Crystal, Space group, System, Theory, Remark, Formation enthalpy [eV]
Hf2ZrCN2, Imm2, "neutral C vacancy, 30-atom cell, from the pure elements", DFT-PBEsol, -, 1.83
LaY2ScO6, "R3, no. 146", "neutral antisite yttrium on the lanthanum sublattice, 40-atom supercell, elemental reference states", PET-MAD-S 1.6 (machine-learned potential), -, -0.22
TiCoNi2Si2, "Pmc21, no. 26", "neutral missing silicon atom (next to 1 Co, 4 Ni and 4 Ti), 24-atom supercell, elemental reference states", PET-OMat-S (machine-learned potential), -, 2.19
NbTi3C2Si2, "Pmm2, no. 25", "neutral missing titanium atom (site 1 of 3), 32-atom supercell, elemental reference states", PET-OMAD-S (machine-learned potential), -, 3.50
Li2ReCl6, -, "neutral Re vacancy in a sheet, 36-atom cell, from the pure elements", PET-OMat-S (machine-learned potential), -, 5.96
InGa5P5Sb, "P3m1, no. 156", "neutral native antimony interstitial, 36-atom supercell, elemental reference states", PBEsol+D3, doubtful: it includes the strain energy of another functional's geometry, 3.15
Ru2CoNiAl4, "R-3m, no. 166", "neutral missing nickel atom, 32-atom supercell, elemental reference states", PET-OMat-S (machine-learned potential), -, 2.18
Ga6N5As, "P3m1, no. 156", "neutral missing gallium atom (site 6 of 6), 36-atom supercell, elemental reference states", MACE-MPA-0 (machine-learned potential), -, -0.72
TaNbP2, "Cm, no. 8", "neutral krypton interstitial, 36-atom supercell, elemental reference states", DFT-PBEsol, -, 11.63
GaB2As3, P3m1, "neutral F interstitial, 36-atom cell, from the pure elements", PET-MAD-S 1.6 (machine-learned potential), -, -2.00
phenacite-type Ge3N4, -, "neutral lithium interstitial, N-rich limit, 28-atom supercell", MACE-MPA-0 (machine-learned potential), -, -0.92
ZrTaS4, -, "neutral S-on-Ta antisite in a sheet, 36-atom cell, from the pure elements", SevenNet-l3i5 (machine-learned potential), -, 4.38